Ba1 Ga2 Se4 (Cccm, orthorhombic), +2.25% biaxial strain in the (010) plane; SCAN; m_e*: 0.41 m_0
Sn1 Te2 Zn1 (P6_3mc, hexagonal); MVS; m_e*: 0.31 m_0
H7 Sr1 Ta1 (P2_1/m, monoclinic), at 3 GPa; PBEsol (remark: doubtful: two programs disagree under PBEsol); m_e*: 1.74 m_0
C2H5N11O2 (P-1, triclinic), at 3 GPa; r2SCAN+D3(BJ)-ATM (remark: doubtful); m_e*: 7.06 m_0
C5H6N2O4 (P-1); PBEsol+D3(BJ) (remark: doubtful); m_e*: 3.44 m_0
Be1 Cd4 Te5 (I-4, tetragonal); LDA; m_e*: 0.08 m_0
C10H10O4S2 (P-1, triclinic); MVS; m_e*: 1.76 m_0
Bi1 La1 O6 Zn2 (R-3, rhombohedral); N12; m_e*: 0.52 m_0
C12H10Cl2HgN2O4 (P-1, triclinic); HSE06+D3(BJ); m_e*: 6.03 m_0
C10H2I2O2S2 (P2_1/c, monoclinic), at 4.5 GPa; HSE06+D3(BJ) (remark: doubtful); m_e*: 1.55 m_0
thortveitite-type magnesium diarsenate; r2SCAN; m_e*: 0.42 m_0
vanadia (C2/c, monoclinic), on the lattice of Ta2O5; r2SCAN; m_e*: 1.99 m_0
Ca2ZrO2Se2 (I4/mmm); mBEEF; m_e*: 0.77 m_0
Ge1 O5 Ti1 Zn1 (C2/c, monoclinic); r2SCAN (remark: doubtful); m_e*: 1.87 m_0
K2NiF4-type rubidium tetrafluorozincate (I4/mmm, tetragonal); r2SCAN; m_e*: 0.49 m_0
Al1 Au2 Ti2 Tl1 (P-4m2, tetragonal); PBEsol (remark: doubtful); m_e*: 0.58 m_0
Ca3 N1 P2 Sc1 (Immm, orthorhombic); TASK; m_e*: 0.36 m_0
CH3F (P2_1/c, monoclinic), at 4 GPa; TASK (remark: doubtful: the cells may differ in a second way, such as a distortion that only some of them made, so their differences needn't come from the stated change); m_e*: 1.11 m_0
C2H6Zn (P2_1/c, monoclinic), at 1 GPa; LDA; m_e*: 0.59 m_0
C6H8N3S5Re (P-1, triclinic); MGGAC; m_e*: 3.28 m_0
F1 Ge1 Sr1 (R-3m, rhombohedral); PBEsol+D3(BJ); m_e*: 0.07 m_0
C1 F2 O1 S1 (P2_1/c, monoclinic); r2SCAN+D3(BJ); m_e*: 3.29 m_0
C4H8N2O4 (C2/m, monoclinic), +2.4% shear strain between [100] and [010]; OFR2 (remark: doubtful); m_e*: 1.84 m_0
MgAg2SnSe4 (I-42m); r2SCAN; m_e*: 0.10 m_0
C22H14N2O2S (C2/c, monoclinic), -0.8% biaxial strain in the (100) plane; rVV10 (remark: doubtful); m_e*: 3.88 m_0
Bi1 I6 In1 K2 (R3, rhombohedral); HSE06; m_e*: 0.37 m_0
Ba1 Hf1 O6 Sn2 (P4mm, tetragonal); PBEsol+U; m_e*: 0.48 m_0
Rb3KIn4Sb4H4 (R3m); HSE06; m_e*: 0.09 m_0
Zn2Al2S2Se3 (P-3m1); AK13; m_e*: 0.38 m_0
rock-salt strontium monoxide; r2SCAN; m_e*: 0.51 m_0; vs expt.: electron mass = 0.77 m_e (polaron, Hall mobility)
monoclinic Cu2SiS3, +3% biaxial strain in the (001) plane, other dimensions held; PBEsol; m_e*: 0.18 m_0
SiGe (P-6m2), -1.5% biaxial strain in the (10-10) plane; TASK; m_e*: 0.31 m_0